[DFT-r2SCAN] YCdSn (I4/mmm, no. 139): theoretical bandgap energy = 0.00 eV
[DFT-PBEsol] Lu₂S (P3̄m1, no. 164): ρ_calc = 9.34 g/cm^3, N(E_F) = 0.85 per eV per atom
[r2SCAN+rVV10] LiAlGeSe₄ (I4̄, no. 82): ρ_calc = 4.16 g/cm^3, energy relative to competing phases = 43 meV per atom, cohesive energy per atom = 3.69 eV/atom
[r2SCAN+rVV10, averaged at 300 K] K₂Pd₃Te₄ (Fmmm, no. 69): average hole effective mass = 0.64 m_0
[DFT-r2SCAN] Ti2Si2SbTe (P4mm): enthalpy of formation = -0.55 eV/atom
[DFT-r2SCAN] Fr2YAcS4 (R-3m): total (electronic + ionic) dielectric constant = 12.6
[DFT-r2SCAN] antiperovskite Ni3CdC (Pm-3m): cell volume per atom = 11.2 Å³ per atom
[DFT-r2SCAN] Li2CuSn2 (I41/amd): intrinsic resistivity at 300 K = 12.3 uOhm cm
[DFT-r2SCAN] CaCu₂Si₂ (I4/mmm, no. 139): highest zone-centre vibrational wavenumber excluding the longitudinal-optical (LO) shift = 404 cm⁻¹, lowest optic-mode frequency ω_opt,min = 107 cm⁻¹, RMS phonon frequency = 228 cm⁻¹
[DFT-r2SCAN] Ti₃MoRe (R3m, no. 160): net spin moment = 0.10 μ_B/atom
[DFT-HSE06] KTaB₂O₆ (Pmn2₁, no. 31): theoretical min. direct gap = 5.64 eV
[DFT-r2SCAN] CaRuBH (P4/nmm, no. 129): net spin moment = 0.00 μ_B/atom
[DFT-r2SCAN] Ce₂SbON (Cmme, no. 67): net spin moment = 0.00 μ_B/atom
[DFT-HSE06] IrAsTe (P2₁3, no. 198): theoretical bandgap energy = 1.48 eV
[crystal optics for second-harmonic generation (r2SCAN's bands, shifted to HSE06's gap)] LN-type zinc metatitanate, wavelength: 1550: SHG walk-off angle (best PM direction, 1550 nm fundamental) = 3.1 °, Δn(1550 nm) = 0.123, shortest wavelength generated by phase-matched frequency doubling = 398 nm
[r2SCAN+rVV10] anti-Ruddlesden–Popper Ba4As2O (I4/mmm): frequency of the lowest-lying optic mode at the zone centre = -94 cm⁻¹, highest zone-centre vibrational frequency including the LO shift = 301 cm⁻¹